* Sr2N2F [C2/c, no. 15]: PET-MAD-S 1.6 (machine-learned potential) shear modulus (Hill average) 27.20 GPa, Young's modulus (Hill average) 69.58 GPa, Poisson's ratio (Hill average) 0.279, longitudinal speed of sound in a polycrystal 4.647 km/s, transverse speed of sound in a polycrystal 2.574 km/s, elastic Debye temperature 325.9 K
* InAgCu2Sn8 intermetallic [I4/mmm, no. 139]: DFT (r2SCAN) (remark: without LO-TO splitting) highest zone-center phonon 150 cm⁻¹
* Cu2LuLaO2Se2 [P4mm, no. 99], +2% equibiaxial strain in (100): DFT (r2SCAN) (remark: doubtful) mean electronic relative permittivity 7.300, long-wavelength refractive index (mean over directions) 2.702
* Mg2ScCu intermetallic [F-43m, no. 216], lattice parameters set to Mg2ScPd values: hybrid DFT (HSE06) theoretical band gap 0.00 eV
* In2Ga2Sb3As [C2]: DFT (r2SCAN) formation energy -0.27 eV per atom
* LaNiCuGa [R3m], +3% uniaxial strain along [1-100]: HSE03 theoretical band gap 0.00 eV
* cesium magnesium zinc arsenide (CsMg2Zn2As3) [Pmmm, no. 47]: PET-OMAD-S+D3(BJ) (machine-learned potential) lowest optical phonon at the zone centre (negative if imaginary) 52.35 cm⁻¹
* Ba2Sr2Ti2Te7Se [P1]: DFT-PBEsol lattice constant a 7.307 Å, lattice constant b 7.358 Å, lattice constant c 9.379 Å, density 5.262 g/cm³, mean distance to the nearest neighbour 2.759 Å, shortest distance from Te to its first shell of neighbours 2.560 Å